DFT results

Ag1 Al3 As2 Se2 (P-4m2, tetragonal) by GGA-PBEsol => softest optical mode frequency at q = 0 (negative if unstable) 35.76 1/cm